- Si: the Si(001) surface with 1 C, 2 O and 3 H added, structure 01ff58: PBEsol energy relative to the starting structure -0.32 eV